compound  space group  system  method  remark  result
Mn13Fe3  Amm2  -  DFT-PBEsol  doubtful: two programs disagree under PBEsol  density of states N(E) averaged over approximately EF ± 0.4 eV 1.230 states/eV per atom
InAl3As3Sb  Cm  -  PET-MAD-S 1.6+D3(BJ) (machine-learned potential)  -  Debye characteristic temperature from elastic data 304.6 K
AgCuZn₂  R3̄m  -  DFT-PBEsol  -  volume per atom 14 A^3/atom
RbLiCdS2  I-4m2  neutral Li vacancy, 25-atom cell, from the pure elements  r2SCAN+D3(BJ)  -  defect formation energy 3.3 eV
Co₂Al₃  R3̄m  -  HSE12  -  theoretical bandgap 0.0 eV
VBr₂I  Cmcm  -  HSE06+D3(BJ)  -  largest on-site spin moment 1.944 μ_B
CsBr  -  (10-10) film, about 13 Å thick, with Tl for the outermost Cs  DFT-PBEsol  -  theoretical lowest direct bandgap 3.530 eV
Pb₄SeTe₃  Cmmm  neutral lead vacancy (next to 2 Se and 4 Te), 32-atom cell  DFT-HSE06  -  theoretical widest gap in the density of states around EF 1.060 eV; theoretical HOMO-LUMO energy gap ΔEHL 0.000 eV
Nb₆WAl  Pm3̄  -  OFR2  -  density of states N(E) averaged over approximately EF ± 0.4 eV 0.826 states/eV per atom
TiVRuSn  F-43m  -  PBEsol+SOC  -  net magnetic moment μ 0.7 Bohr magnetons per atom
Ag  Fm-3m  Re substituting for Ag, 1 in 27  SCAN+rVV10  doubtful: it includes the strain energy of another functional's geometry  substitutional energy 3.7 eV
Rb₂ZnAsH  P2₁/m  neutral rubidium vacancy (17-fold site), 30-atom cell  r2SCAN0  doubtful: a hybrid seldom loses a moment, so this one has probably kept a false state from its start  theoretical widest gap in the density of states around EF 2.324 eV; theoretical HOMO-LUMO energy gap ΔEHL 0.000 eV; cell spin magnetic moment 0.000 μ_B; largest on-site spin moment 0.111 μ_B
V₃S₄  P6₃/m  chlorine-for-sulfur substitution (4-fold site), 12.5% Cl  HSEsol  -  density of states N(E) averaged over approximately EF ± 0.4 eV 0.158 states/eV per atom
(112̄0) Ca₂H₃Br surface  P3̄m1  11.6 Å film  DFT-HSE06  -  theoretical lowest direct bandgap 2.914 eV
La2NBi  P4/nmm  (100) surface, 11.9 Å film  PET-OMat-S (machine-learned potential)  -  surface energy γ 0.7 J m-2
(0 1 0) AgCuAu₂Sn₂ surface  Cmme  13.3 Å film  DFT-r2SCAN  -  mean nearest-neighbour (NN) spacing 2.747 Å; film thickness measured between the outermost atomic centers 10.97 Å; shortest interatomic distance 2.683 Å